Calculated properties

[PET-MAD-S 1.6 (machine-learned potential)] ZrGeO4 (I41/amd), -1% biaxial strain in the (001) plane: ΔE vs. the undeformed cell = 2.655 meV atom⁻¹, ⟨σ∥⟩ (tension positive) = -3.672 GPa
[HSE] rhombohedral SrBi2HfO6 (R3), pressure: 3 GPa: calculated smallest direct gap = 4.292 eV